DFT results

Task: estimate the DFT (r2SCAN) result for Br substituting for S (site 2 of 4) in RbVP2S7 (space group C2) (1 in 28).
Answer: a-axis length 8.659 Å, cell length b 9.800 Å, unit cell dimension c 6.595 Å, mean nearest-neighbor distance dNN of the dopant site 2.352 Å and relative variation of the volume per atom 1.440 %

Q: What does DFT (PBEsol) give for orthorhombic Fe2Co4Si3Ge (space group Pmm2)?
A: The average nearest-neighbor distance around Si (CN = 6) is 2.372 Å.